crystal	system	method	remark	result
gas-phase dissociation CuCp(NCMe)⁻ (rearranged) → CuCp⁻ + MeCN	NCMe: acetonitrile	ωB97M-V//ωB97X-D3(BJ)	not checked against measurements; a structure keeps a stray imaginary mode	fragmentation energy at 0 K 0.70 eV
layer of adsorbed CH₃O on silicon-terminated Mo₃Si (110)	simulation cell of 1.35 nm² in the surface plane	r²SCAN+rVV10//rev-vdW-DF2	not checked against measurements	mean energy of formation per adspecies at a surface density of 0.7 nm⁻², relative to CH₄(g), H₂O(g) and H₂(g) 0.29 eV; mean energy of formation per adspecies at a surface density of 3.0 nm⁻², relative to CH₄(g), H₂O(g) and H₂(g) 0.29 eV; mean energy of formation per adspecies at a surface density of 5.9 nm⁻², relative to CH₄(g), H₂O(g) and H₂(g) 0.26 eV; mean energy of formation per adspecies at a surface density of 7.4 nm⁻², relative to CH₄(g), H₂O(g) and H₂(g) 0.28 eV; mean energy of formation per adspecies at a surface density of 8.9 nm⁻², relative to CH₄(g), H₂O(g) and H₂(g) 0.38 eV; mean energy of formation per adspecies at a surface density of 9.6 nm⁻², relative to CH₄(g), H₂O(g) and H₂(g) 0.48 eV
substrate-free Hf₀.₅Zr₀.₅O₂ film 10 cation layers thick, cut parallel to the (112) plane of the tetragonal P42/nmc crystal	bare slab with cations ordered in alternating Hf and Zr planes, Miller indices for a 3.6 × 3.6 × 5.2 Å cell	r²SCAN+rVV10	not checked against measurements; it may have no barrier to the lower form; only metastable	specific surface energy (mean of both faces) 1.94 J/m^2; energy difference E − E_m (m: bulk monoclinic P21/c phase) 537.9 meV per cation; excess energy over the most stable geometry identified for the same slab 47 meV per cation; absolute vacuum-level difference between the two surfaces 0.00 eV
non-crystalline Si₃N₄ with 4.3 surface NH₂ and 4.3 surface NH per square nanometer	reaction N-H* + MoCl5 → N-MoCl4* + HCl at a full inhibitor layer of benzenethiol (bound by PhSH + NH2* → C6H5S* + NH3; 3.4 per nm²), lateral cell area: 1.16 nm²	r²SCAN+rVV10	not checked against measurements; its edge-sharing tetrahedra may be unusually reactive; one patch of a glass that a learned potential made; the slab has a lower form	apparent barrier (transition state vs. separated reactants) 2.07 eV; activation energy E_a referenced to the adsorbed state 2.66 eV; transition-state energy difference between the inhibited and uninhibited surfaces (inhibited − uninhibited, each at its best site) 3.06 eV; energy of the adsorbed products relative to the separated reactants 1.81 eV; ΔE, separated reactants → separated products 1.35 eV